First-principles data

1. Y4AuAl3 (space group P4/mmm): DFT-r2SCAN imaginary dielectric function ε2 (interband only) at 3 eV 15, imaginary dielectric function ε2 (interband only) at 5 eV 4.5
2. EuTl2 (space group P6_3/mmc): DFT-r2SCAN imaginary dielectric function ε2 (interband only) at 3 eV 12, imaginary dielectric function ε2 (interband only) at 5 eV 4.1
3. Zr5Ga2Bi2 (space group Cmce): DFT-r2SCAN imaginary dielectric function ε2 (interband only) at 0.5 eV 42, imaginary dielectric function ε2 (interband only) at 0.75 eV 29, imaginary dielectric function ε2 (interband only) at 1 eV 27, imaginary dielectric function ε2 (interband only) at 1.25 eV 25, imaginary dielectric function ε2 (interband only) at 1.5 eV 19, imaginary dielectric function ε2 (interband only) at 2 eV 16
4. CaPdPt3B (space group P6/mmm): DFT-r2SCAN imaginary dielectric function ε2 (interband only) at 0.5 eV 74, imaginary dielectric function ε2 (interband only) at 0.75 eV 52, imaginary dielectric function ε2 (interband only) at 1 eV 38, imaginary dielectric function ε2 (interband only) at 1.25 eV 31, imaginary dielectric function ε2 (interband only) at 1.5 eV 26, imaginary dielectric function ε2 (interband only) at 2 eV 19
5. CaPdGe (space group P-62m): DFT-r2SCAN imaginary dielectric function ε2 (interband only) at 0.5 eV 27, imaginary dielectric function ε2 (interband only) at 0.75 eV 45, imaginary dielectric function ε2 (interband only) at 1 eV 37, imaginary dielectric function ε2 (interband only) at 1.25 eV 23, imaginary dielectric function ε2 (interband only) at 1.5 eV 20, imaginary dielectric function ε2 (interband only) at 2 eV 19
6. ZrTa2N4 (space group Cmcm): DFT-r2SCAN imaginary dielectric function ε2 (interband only) at 0.5 eV 31, imaginary dielectric function ε2 (interband only) at 0.75 eV 16, imaginary dielectric function ε2 (interband only) at 1 eV 15, imaginary dielectric function ε2 (interband only) at 1.25 eV 17, imaginary dielectric function ε2 (interband only) at 1.5 eV 15, imaginary dielectric function ε2 (interband only) at 2 eV 6.8
7. Hf2ZrInN (space group P4/mmm): DFT-r2SCAN imaginary dielectric function ε2 (interband only) at 3 eV 20, imaginary dielectric function ε2 (interband only) at 5 eV 8.3
8. PuPdPt2 (space group P4/mmm): DFT-r2SCAN imaginary dielectric function ε2 (interband only) at 3 eV 28, imaginary dielectric function ε2 (interband only) at 5 eV 12
9. RbBi2F8 (space group C2/m): DFT-r2SCAN imaginary dielectric function ε2 (interband only) at 0.5 eV 5.6, imaginary dielectric function ε2 (interband only) at 0.75 eV 0.64, imaginary dielectric function ε2 (interband only) at 1 eV 0.11, imaginary dielectric function ε2 (interband only) at 1.25 eV 0.01, imaginary dielectric function ε2 (interband only) at 1.5 eV 0.00, imaginary dielectric function ε2 (interband only) at 2 eV 0.35
10. Mg2Rh3Ir3B4 (space group Pm): DFT-r2SCAN imaginary dielectric function ε2 (interband only) at 0.5 eV 30, imaginary dielectric function ε2 (interband only) at 0.75 eV 21, imaginary dielectric function ε2 (interband only) at 1 eV 19, imaginary dielectric function ε2 (interband only) at 1.25 eV 14, imaginary dielectric function ε2 (interband only) at 1.5 eV 14, imaginary dielectric function ε2 (interband only) at 2 eV 17
11. Ca2RhSnGe (space group C2/m): DFT-r2SCAN imaginary dielectric function ε2 (interband only) at 0.5 eV 22, imaginary dielectric function ε2 (interband only) at 0.75 eV 26, imaginary dielectric function ε2 (interband only) at 1 eV 17, imaginary dielectric function ε2 (interband only) at 1.25 eV 14, imaginary dielectric function ε2 (interband only) at 1.5 eV 16, imaginary dielectric function ε2 (interband only) at 2 eV 18
12. Ti2MoPt (space group P4/mmm): DFT-r2SCAN imaginary dielectric function ε2 (interband only) at 0.5 eV 51, imaginary dielectric function ε2 (interband only) at 0.75 eV 37, imaginary dielectric function ε2 (interband only) at 1 eV 30, imaginary dielectric function ε2 (interband only) at 1.25 eV 34, imaginary dielectric function ε2 (interband only) at 1.5 eV 39, imaginary dielectric function ε2 (interband only) at 2 eV 36
13. Sr4NiZn3 (space group Pmm2): DFT-r2SCAN imaginary dielectric function ε2 (interband only) at 3 eV 4.3, imaginary dielectric function ε2 (interband only) at 5 eV 2.7
14. VFe2Zn (space group P4/mmm): DFT-r2SCAN imaginary dielectric function ε2 (interband only) at 0.5 eV 43, imaginary dielectric function ε2 (interband only) at 0.75 eV 42, imaginary dielectric function ε2 (interband only) at 1 eV 28, imaginary dielectric function ε2 (interband only) at 1.25 eV 39, imaginary dielectric function ε2 (interband only) at 1.5 eV 31, imaginary dielectric function ε2 (interband only) at 2 eV 34
15. Sc5CuIn3 (space group P6_3/mcm): DFT-r2SCAN imaginary dielectric function ε2 (interband only) at 0.5 eV 79, imaginary dielectric function ε2 (interband only) at 0.75 eV 45, imaginary dielectric function ε2 (interband only) at 1 eV 37, imaginary dielectric function ε2 (interband only) at 1.25 eV 25, imaginary dielectric function ε2 (interband only) at 1.5 eV 19, imaginary dielectric function ε2 (interband only) at 2 eV 11
16. RhIrPt2 (space group Pmm2): DFT-r2SCAN imaginary dielectric function ε2 (interband only) at 3 eV 13, imaginary dielectric function ε2 (interband only) at 5 eV 4.1
17. Hf3TiRh4 (space group P4/mmm): DFT-r2SCAN imaginary dielectric function ε2 (interband only) at 3 eV 13, imaginary dielectric function ε2 (interband only) at 5 eV 13
18. Sc3Pd2Al3Si (space group P-62m): DFT-r2SCAN imaginary dielectric function ε2 (interband only) at 0.5 eV 67, imaginary dielectric function ε2 (interband only) at 0.75 eV 41, imaginary dielectric function ε2 (interband only) at 1 eV 39, imaginary dielectric function ε2 (interband only) at 1.25 eV 43, imaginary dielectric function ε2 (interband only) at 1.5 eV 36, imaginary dielectric function ε2 (interband only) at 2 eV 21
19. AgAuAl (space group Cmcm): DFT-r2SCAN imaginary dielectric function ε2 (interband only) at 0.5 eV 57, imaginary dielectric function ε2 (interband only) at 0.75 eV 35, imaginary dielectric function ε2 (interband only) at 1 eV 21, imaginary dielectric function ε2 (interband only) at 1.25 eV 17, imaginary dielectric function ε2 (interband only) at 1.5 eV 19, imaginary dielectric function ε2 (interband only) at 2 eV 19
20. Y3Pd5Si (space group Imma): DFT-r2SCAN imaginary dielectric function ε2 (interband only) at 0.5 eV 80, imaginary dielectric function ε2 (interband only) at 0.75 eV 51, imaginary dielectric function ε2 (interband only) at 1 eV 31, imaginary dielectric function ε2 (interband only) at 1.25 eV 24, imaginary dielectric function ε2 (interband only) at 1.5 eV 20, imaginary dielectric function ε2 (interband only) at 2 eV 15
21. Ca2Au7Zn2 (space group C2/m): DFT-r2SCAN imaginary dielectric function ε2 (interband only) at 0.5 eV 101, imaginary dielectric function ε2 (interband only) at 0.75 eV 53, imaginary dielectric function ε2 (interband only) at 1 eV 37, imaginary dielectric function ε2 (interband only) at 1.25 eV 27, imaginary dielectric function ε2 (interband only) at 1.5 eV 18, imaginary dielectric function ε2 (interband only) at 2 eV 10
22. InTaI6 (space group C2/m): r2SCAN+rVV10 imaginary dielectric function ε2 (interband only) at 0.5 eV 19, imaginary dielectric function ε2 (interband only) at 0.75 eV 5.0, imaginary dielectric function ε2 (interband only) at 1 eV 1.3, imaginary dielectric function ε2 (interband only) at 1.25 eV 0.56, imaginary dielectric function ε2 (interband only) at 1.5 eV 0.56, imaginary dielectric function ε2 (interband only) at 2 eV 7.0
23. TaNbP2 (space group Imm2): DFT-r2SCAN imaginary dielectric function ε2 (interband only) at 0.5 eV 39, imaginary dielectric function ε2 (interband only) at 0.75 eV 29, imaginary dielectric function ε2 (interband only) at 1 eV 32, imaginary dielectric function ε2 (interband only) at 1.25 eV 22, imaginary dielectric function ε2 (interband only) at 1.5 eV 18, imaginary dielectric function ε2 (interband only) at 2 eV 20
24. Ti8O2N3 (space group C2/m): DFT-r2SCAN imaginary dielectric function ε2 (interband only) at 0.5 eV 78, imaginary dielectric function ε2 (interband only) at 0.75 eV 47, imaginary dielectric function ε2 (interband only) at 1 eV 34, imaginary dielectric function ε2 (interband only) at 1.25 eV 32, imaginary dielectric function ε2 (interband only) at 1.5 eV 31, imaginary dielectric function ε2 (interband only) at 2 eV 24
25. Mg6PdCu (space group I4/mmm): DFT-r2SCAN imaginary dielectric function ε2 (interband only) at 0.5 eV 43, imaginary dielectric function ε2 (interband only) at 0.75 eV 36, imaginary dielectric function ε2 (interband only) at 1 eV 29, imaginary dielectric function ε2 (interband only) at 1.25 eV 38, imaginary dielectric function ε2 (interband only) at 1.5 eV 34, imaginary dielectric function ε2 (interband only) at 2 eV 16
26. Ba3Ga2Ge3 (space group Cmcm): DFT-r2SCAN imaginary dielectric function ε2 (interband only) at 0.5 eV 24, imaginary dielectric function ε2 (interband only) at 0.75 eV 16, imaginary dielectric function ε2 (interband only) at 1 eV 13, imaginary dielectric function ε2 (interband only) at 1.25 eV 15, imaginary dielectric function ε2 (interband only) at 1.5 eV 16, imaginary dielectric function ε2 (interband only) at 2 eV 17
27. LaYPd5Si2 (space group P4/mmm): DFT-r2SCAN imaginary dielectric function ε2 (interband only) at 3 eV 8.7, imaginary dielectric function ε2 (interband only) at 5 eV 7.8
28. Pt4B3 (space group C2/c): DFT-r2SCAN imaginary dielectric function ε2 (interband only) at 0.5 eV 78, imaginary dielectric function ε2 (interband only) at 0.75 eV 43, imaginary dielectric function ε2 (interband only) at 1 eV 31, imaginary dielectric function ε2 (interband only) at 1.25 eV 27, imaginary dielectric function ε2 (interband only) at 1.5 eV 28, imaginary dielectric function ε2 (interband only) at 2 eV 21
29. SrYB12 (space group P4/mmm): DFT-r2SCAN imaginary dielectric function ε2 (interband only) at 0.5 eV 8.2, imaginary dielectric function ε2 (interband only) at 0.75 eV 4.2, imaginary dielectric function ε2 (interband only) at 1 eV 10, imaginary dielectric function ε2 (interband only) at 1.25 eV 3.2, imaginary dielectric function ε2 (interband only) at 1.5 eV 1.6, imaginary dielectric function ε2 (interband only) at 2 eV 0.83
30. Sc2NiRhAl4 (space group Amm2): DFT-r2SCAN imaginary dielectric function ε2 (interband only) at 0.5 eV 57, imaginary dielectric function ε2 (interband only) at 0.75 eV 34, imaginary dielectric function ε2 (interband only) at 1 eV 28, imaginary dielectric function ε2 (interband only) at 1.25 eV 29, imaginary dielectric function ε2 (interband only) at 1.5 eV 25, imaginary dielectric function ε2 (interband only) at 2 eV 16
31. Ca2Ag4Ga5 (space group Immm): DFT-r2SCAN imaginary dielectric function ε2 (interband only) at 3 eV 10, imaginary dielectric function ε2 (interband only) at 5 eV 4.8
32. Ca2ZnIn (space group Fm-3m): DFT-r2SCAN imaginary dielectric function ε2 (interband only) at 3 eV 6.6, imaginary dielectric function ε2 (interband only) at 5 eV 4.7